DFT results

| Compound | Space group | Functional | Result |
|---|---|---|---|
| AgRhAsO6 | P-31c, trigonal | DFT (r2SCAN) | orbital-resolved DOS at E_F for Ag 4d (eV⁻¹ per Ag atom) 0.85; orbital-resolved DOS at E_F for Rh 4d (eV⁻¹ per Rh atom) 1.14; orbital-resolved DOS at E_F for As 4s (eV⁻¹ per As atom) 0.021; orbital-resolved DOS at E_F for As 4p (eV⁻¹ per As atom) 0.037; orbital-resolved DOS at E_F for O 2p (eV⁻¹ per O atom) 0.36 |
| HfMn4Ga | F-43m, cubic | DFT (r2SCAN) | orbital-resolved DOS at E_F for Hf 5d (eV⁻¹ per Hf atom) 0.43; orbital-resolved DOS at E_F for Mn 3d (eV⁻¹ per Mn atom) 0.55; orbital-resolved DOS at E_F for Ga 4s (eV⁻¹ per Ga atom) 0.021; orbital-resolved DOS at E_F for Ga 4p (eV⁻¹ per Ga atom) 0.27 |
| CaAgIn3 | P21/m | DFT (r2SCAN) | orbital-resolved DOS at E_F for Ca 3d (eV⁻¹ per Ca atom) 0.33; orbital-resolved DOS at E_F for Ag 4d (eV⁻¹ per Ag atom) 0.042; orbital-resolved DOS at E_F for In 5s (eV⁻¹ per In atom) 0.067; orbital-resolved DOS at E_F for In 5p (eV⁻¹ per In atom) 0.31 |
| HfIr2 | C2/m, monoclinic | DFT (r2SCAN) | orbital-resolved DOS at E_F for Hf 5d (eV⁻¹ per Hf atom) 0.24; orbital-resolved DOS at E_F for Ir 5d (eV⁻¹ per Ir atom) 0.37 |
| Ba2MgAg7 | P-4m2, tetragonal | DFT (r2SCAN) | orbital-resolved DOS at E_F for Ba 5d (eV⁻¹ per Ba atom) 0.74; orbital-resolved DOS at E_F for Ag 4d (eV⁻¹ per Ag atom) 0.033 |
| ScIrGe | Pnma, orthorhombic | DFT (r2SCAN) | orbital-resolved DOS at E_F for Sc 3d (eV⁻¹ per Sc atom) 0.33; orbital-resolved DOS at E_F for Ir 5d (eV⁻¹ per Ir atom) 0.20; orbital-resolved DOS at E_F for Ge 4s (eV⁻¹ per Ge atom) 0.013; orbital-resolved DOS at E_F for Ge 4p (eV⁻¹ per Ge atom) 0.14 |
| Co2HfIn | P4/mmm | DFT (r2SCAN) | orbital-resolved DOS at E_F for Co 3d (eV⁻¹ per Co atom) 0.46; orbital-resolved DOS at E_F for Hf 5d (eV⁻¹ per Hf atom) 0.37; orbital-resolved DOS at E_F for In 5s (eV⁻¹ per In atom) 0.020; orbital-resolved DOS at E_F for In 5p (eV⁻¹ per In atom) 0.26 |
| IrPtBi6 | C2/m, monoclinic | r2SCAN+rVV10 | orbital-resolved DOS at E_F for Ir 5d (eV⁻¹ per Ir atom) 0.79; orbital-resolved DOS at E_F for Pt 5d (eV⁻¹ per Pt atom) 0.49; orbital-resolved DOS at E_F for Bi 6s (eV⁻¹ per Bi atom) 0.098; orbital-resolved DOS at E_F for Bi 6p (eV⁻¹ per Bi atom) 0.41 |
| Y2Pt2Ge | C2/c | DFT (r2SCAN) | orbital-resolved DOS at E_F for Y 4d (eV⁻¹ per Y atom) 0.75; orbital-resolved DOS at E_F for Pt 5d (eV⁻¹ per Pt atom) 0.16; orbital-resolved DOS at E_F for Ge 4s (eV⁻¹ per Ge atom) 0.042; orbital-resolved DOS at E_F for Ge 4p (eV⁻¹ per Ge atom) 0.31 |
| K2LiMnP2 | Ibam, orthorhombic | DFT (r2SCAN) | orbital-resolved DOS at E_F for Mn 3d (eV⁻¹ per Mn atom) 0.31; orbital-resolved DOS at E_F for P 3p (eV⁻¹ per P atom) 0.47 |
| NiRh2Te2 | Ibam | DFT (r2SCAN) | orbital-resolved DOS at E_F for Ni 3d (eV⁻¹ per Ni atom) 0.26; orbital-resolved DOS at E_F for Rh 4d (eV⁻¹ per Rh atom) 0.45; orbital-resolved DOS at E_F for Te 5s (eV⁻¹ per Te atom) 0.029; orbital-resolved DOS at E_F for Te 5p (eV⁻¹ per Te atom) 0.19 |
| U3Cu3Sn4 | I-43d, cubic | DFT (r2SCAN) | orbital-resolved DOS at E_F for U 6d (eV⁻¹ per U atom) 0.39; orbital-resolved DOS at E_F for U 5f (eV⁻¹ per U atom) 1.19; orbital-resolved DOS at E_F for Cu 3d (eV⁻¹ per Cu atom) 0.082; orbital-resolved DOS at E_F for Sn 5s (eV⁻¹ per Sn atom) 0.024; orbital-resolved DOS at E_F for Sn 5p (eV⁻¹ per Sn atom) 0.34 |